We ran r2SCAN+SOC on orthorhombic Pt4YGe(001) surface [Pmma, orthorhombic] (13.7 Å slab) and found that its electronic DOS in a window of about ±0.2 eV centered on the Fermi energy is 0.414 states/eV per atom.
When MoNi2 [Cmcm] is calculated with WC, the electronic DOS in a window of about ±0.2 eV centered on the Fermi energy is 0.572 states/eV per atom.
We ran HSE06 hybrid DFT on a thin (100)-oriented layer of Al8Mo2Nb (thickness t ≈ 14 Å (ordered-cell indices), Ti substitution at the outermost Al sites) and found that its electronic DOS in a window of about ±0.2 eV centered on the Fermi energy is 0.256 states/eV per atom.
When hexagonal Sn(0001) surface [P63/mmc, hexagonal] (22.7 Å film with H-terminated surfaces) is calculated with r2SCAN+D3(BJ), the electronic DOS in a window of about ±0.2 eV centered on the Fermi energy is 0.020 states/eV per atom.
We ran r2SCAN meta-GGA on hexagonal PdRhAs [P-62m, hexagonal] and found that its electronic DOS in a window of about ±0.2 eV centered on the Fermi energy is 0.264 states/eV per atom.
When rhombohedral Sn4NiPd2(10-11) surface [R-3m, rhombohedral] (14.4 Å slab) is calculated with r2SCAN meta-GGA, the electronic DOS in a window of about ±0.2 eV centered on the Fermi energy is 0.446 states/eV per atom.
When a thin (001)-oriented layer of Co2Mn3 (~9 Å slab cut parallel to {11-21} of the hexagonal parent structure, with Fe occupying the outermost Co sites) is calculated with BEEF-vdW (remark: doubtful), the electronic DOS in a window of about ±0.2 eV centered on the Fermi energy is 1.447 states/eV per atom, the spin polarization near E_F is -5.65 % and the largest atomic spin magnetic moment is 2.961 μ_B.
When IrCoGe2 [P4/mmm] is calculated with r2SCAN meta-GGA, the electronic DOS in a window of about ±0.2 eV centered on the Fermi energy is 0.526 states/eV per atom, the average electron speed at the Fermi level is 5.364 10⁵ m/s, the spin polarization near E_F is -11.90 % and the largest atomic spin magnetic moment is 0.895 μ_B.
We ran MS-B86bl on MgRu2Ge2 [I4/mmm] and found that its electronic DOS in a window of about ±0.2 eV centered on the Fermi energy is 0.243 states/eV per atom.
We ran DFT (PBEsol) on a (0001) film of Co3Pd (about 8 Å thick, with Ni for the outermost Pd) and found that its electronic DOS in a window of about ±0.2 eV centered on the Fermi energy is 0.807 states/eV per atom, its spin polarization near E_F is -62.10 % and its largest atomic spin magnetic moment is 1.821 μ_B.
We ran DFT-LDA on hexagonal AuScSi(11-20) surface [P-6m2, hexagonal] (4.2 Å slab) and found that its electronic DOS in a window of about ±0.2 eV centered on the Fermi energy is 0.858 states/eV per atom.
We ran r2SCAN meta-GGA on tetragonal GaCuY2(110) surface [P4/mmm, tetragonal] (12.1 Å slab) and found that its electronic DOS in a window of about ±0.2 eV centered on the Fermi energy is 0.693 states/eV per atom.